Compound & Symmetry & System & Functional & Remark & ²⁹Si isotropic hyperfine coupling constant [MHz] & Silicon-29 dipolar hyperfine coupling constant (A∥ − A_iso)/2 [MHz] \\
\hline
4H-carborundum & - & substitutional Cl on the C site next to substitutional vanadium on the Si site, 4H polytype, charge +3, spin 1/2, on the quasi-cubic site of C and the quasi-cubic site of Si, about Cs symmetry, nucleus: Si with 4 C at 1.85 to 1.94 Å and 1 V at 2.62 Å, 2.62 Å from the atom with the most spin, mean of 2 alike & HSE06 & the isotropic part lacks core polarization & -25.6 & -1.03 \\
diamond cubic elemental silicon & Fd-3m & In–Cr complex (In(Si)–Cr(i)), charge +1, spin 2, about Cs symmetry, nucleus: Si with 4 Si at 2.33 to 2.36 Å, 4.89 Å from the atom with the most spin & PBEsol on HSE06 geometries & the isotropic part lacks core polarization & -8.10 & -0.96 \\
β-Si3N4 & P63/m & Ir on Si's site, charge 0, spin 1/2, about Cs symmetry, nucleus: Si with 4 N at 1.71 to 1.72 Å, 3.14 Å from the atom with the most spin & DD-PBE0 on HSE06 geometries & the isotropic part lacks core polarization & -11.6 & -1.70 \\
sinoite (disilicon dinitride oxide) & - & Al–Al complex (AlSi–AlSi), charge -1, spin 1/2, about C1 symmetry, nucleus: Si with 1 O at 1.62 Å and 3 N at 1.71 to 1.73 Å, 1.73 Å from the atom with the most spin & r²SCAN on HSE06 geometries & the isotropic part lacks core polarization & 31.2 & -0.32 \\
monoclinic hafnium dioxide & - & Nb–Si complex (NbHf–SiHf), charge -1, spin 1, about C1 symmetry, nucleus: Si with 5 O at 1.69 to 1.86 Å, part of the defect, 3.26 Å from the atom with the most spin & HSE06 & the isotropic part lacks core polarization & -44.2 & -1.11 \\
zircon-type hafnium orthosilicate & - & Si–Y complex (SiHf–YHf), charge 0, spin 1/2, about Cs symmetry, nucleus: Si with 4 O at 1.59 to 1.65 Å, 3.1 Å from the atom with the most spin & DD-PBE0 on HSE06 geometries & a lower, rearranged state exists; the isotropic part lacks core polarization & 1.19 & -0.38 \\
zinc-blende SiGe & F-43m & Ag on Si's site, an ordered alloy, charge +1, spin 1, about Cs symmetry, nucleus: Si with 4 Ge at 2.38 to 2.40 Å, 6.21 Å from the atom with the most spin, mean of 2 alike & DD-PBE0 on HSE06 geometries & the isotropic part lacks core polarization & -2.55 & -1.99 \\
α-quartz silicon dioxide & P3_221 & C–S complex (CO–SO), charge +1, spin 1/2, about C1 symmetry, nucleus: Si with 3 O at 1.58 to 1.60 Å and 1 S at 2.27 Å, 3.61 Å from the atom with the most spin & PBEsol on HSE06 geometries & the isotropic part lacks core polarization & -84.5 & -6.10 \\